Computed values

DFT-HSE06 predicts that oxygen-vacancy–sulfur complex near the interface of an amorphous SiO$_2$ film on amorphous InGaZnO$_4$ (within non-crystalline SiO$_2$, 5.6 Å from interface no. 1) (remark: one site in one model; includes a wider rearrangement of the stack; this method missed its lab check) has a transition level above valence band of amorphous InGaZnO4 (+2/+1) of 1.16 eV.